Computed values

A nearest-neighbor H_i–Si_B pair in c-BN (charge +1, spin 1/2, about C3v symmetry, nucleus: N with 4 B at 1.56 to 1.60 Å and 1 H at 1.79 Å, 1.79 Å from the atom with the most spin, mean of 3 alike) was studied in HSE (remark: this charge is never the stable one), where its a_iso(¹⁴N) equals 18.3 MHz, its ¹⁴N dipolar HFCC A_dip (A∥ = A_iso + 2A_dip) equals 3.33 MHz, its CQ(¹⁴N) equals -0.41 MHz, its EFG asymmetry (Vxx − Vyy)/Vzz equals 0.74, its spin density integrated over the atom's Voronoi cell equals 0.054 electrons and its s contribution to the site's PAW-sphere spin magnetisation equals 0.007 electrons.
Within PBEsol on HSE06 geometries, a nearest-neighbor Mg_Al–Mg_Al pair in AlN (charge -1, spin 1/2, about Cs symmetry, nucleus: N with 2 Al at 1.86 Å and 2 Mg at 2.07 to 2.14 Å, with the most spin) is found to have an a_iso(¹⁴N) of 9.99 MHz, a ¹⁴N dipolar HFCC A_dip (A∥ = A_iso + 2A_dip) of 23.2 MHz, a CQ(¹⁴N) of 3.98 MHz and a spin density integrated over the atom's Voronoi cell of 0.503 electrons.